Simulation summary

Calculations on Al3 Pt1 (space group R-3m) with PET-OMat-S (machine-learned potential) yield a lowest ω_opt(Γ) (< 0 if imaginary) of 91.63 cm^-1.

Calculations on Cl6 Rb1 V1 (space group F-43m) (constrained to the KVCl6 lattice) with HSE06 yield a computed smallest valence-to-conduction band gap at the same k-point of 2.018 eV.

Calculations on Cu1 Sc1 Sr1 Te3 (space group P2_1/m) with HSE06 yield a computed smallest valence-to-conduction band gap at the same k-point of 0.902 eV.

With SevenNet-0 (machine-learned potential), we obtain for Sc2GaC MAX phase a ΔHf of -0.6 eV per atom.

Calculations on Mg2 O3 Zn1 (space group Immm) ([010]–[100] shear strain: +3.6%) with DD-RSH-CAM yield a computed band gap Eg of 6.4 eV.

With PBEsol, we obtain for InSn (space group Pm-3m) a ΔHf of 0.0 eV per atom.

Calculations on MgCoNi2C (space group P4/mmm) with OFR2 (remark: doubtful: it includes the strain energy of another functional's geometry) yield a ΔHf of -0.1 eV per atom.

With r2SCAN, we obtain for Al5 Cu1 (space group C2/m) a volume per atom of 15 Å3/atom.

Calculations on HfPtS2Se2 (space group C2/m) with HSE06 yield a me* of 0.28 m₀.

Calculations on Sc2Ru2Al (space group Immm) with MACE-MPA-0 (machine-learned potential) (remark: without LO-TO splitting) yield an ω_max(Γ) of 353 cm^-1.

With PBEsol, we obtain for Ge1 Pt1 Ti1 (space group P6_3mc) (remark: without LO-TO splitting) an ω_max(Γ) of 257 cm^-1.

With HSE06, we obtain for double perovskite MgLa2GeO6 a computed band gap Eg of 6.0 eV.

Calculations on Pb1 Sn2 Ta9 (space group C2/m) with HSE06 yield a ΔHf of 0.0 eV per atom.

Measurements on Ba2GeO4 (Pnma) find a density of 5.71 g/cm³ (orthorhombic). With HSE06, we obtain for barium orthogermanate (Ba2GeO4) (space group Pnma) a calculated density of 5.724 g/cm³, a mean nearest-neighbour (NN) spacing of 1.996 Å, a lattice parameter a of 7.577 Å, a unit-cell edge length b of 5.952 Å, a unit cell dimension c of 10.58 Å and an avg. distance from Ge to its 4 NNs of 1.757 Å.

With HSE06, we obtain for C3 Cr1 Si1 Ta1 (space group P3m1) a volume per atom of 12 Å3/atom.

Calculations on O1 S8 W3 (space group Cmmm) (pressure: 8 GPa) with vdW-DF-cx yield a volume per atom of 24 Å3/atom.

With PBEsol, we obtain for RbLiBr2 (space group R-3m) a total (electronic + ionic) dielectric constant of 11.

With r²SCAN+D3(BJ), we obtain for Ga1 N1 Sr1 (space group P4/nmm) (-3% strain applied along the [100] axis) a density of states within about 0.2 eV of the Fermi energy of 0.169 states/eV per atom, an energy difference ΔE with respect to the unstrained lattice of 4.862 meV/atom and a uniaxial stress (tension positive) of -2.879 GPa.

With PBEsol, we obtain for Bi1 Ca2 Cd2 P2 Sb1 Sr2 (space group Cm) a transverse elastic wave velocity in the polycrystal of 2.185 km/s and a Debye characteristic temperature from elastic data of 238.5 K.

With PBE0+SOC, we obtain for ordered In0.6Ga0.2Al0.2As (space group R3m) a computed smallest valence-to-conduction band gap at the same k-point of 1.105 eV.

Calculations on Pt2 Re1 (space group Cmcm) with HISS yield a volume per atom of 15 Å3/atom.

Calculations on γ'-molybdenum monocarbide (space group P6_3/mmc) (constrained to the MoN lattice) with HISS (remark: without LO-TO splitting) yield an ω_max(Γ) of 784 cm^-1.

With PBEsol, we obtain for C1 Ni1 Y2 Zn1 (space group P4/mmm) an intrinsic resistivity at 300 K of 36 μΩ-cm.

Calculations on Ti1 W1 (space group P2_1/m) with LDA yield a volume per atom of 15 Å3/atom.